Al4PAsSb2 (P3m1), (11-20) surface, 8.3 Å film
functional: HISS
calculated smallest direct gap: 2.039 eV

MgY3Pd2CuAl2 (Amm2, no. 38), neutral vacancy on the Y sublattice (site 2 of 2), 36-atom cell, from the pure elements
functional: PET-OMat-S (machine-learned potential)
defect formation energy: 2.93 eV